Calculated properties

Within r²SCAN, orthorhombic Au₅Cr (space group Cmmm) (uniaxial strain ε = -1.2% along [010]) is found to have a density of states within about 0.2 eV of the Fermi energy of 0.308 states/eV per atom, a DOS spin polarization near EF of -6.11 % and a maximum site-projected spin moment of 3.908 Bohr magnetons. Within r²SCAN, tetragonal Zn₂CoMn (space group I4/mmm) (under 9 GPa pressure) is found to have a density of states within about 0.2 eV of the Fermi energy of 0.263 states/eV per atom, a mean Fermi velocity ⟨vF⟩ of 7.221 10⁵ m/s, a DOS spin polarization near EF of -9.80 %, a maximum site-projected spin moment of 3.569 Bohr magnetons and a μ_orb of the most magnetic element of 0.008 Bohr magnetons.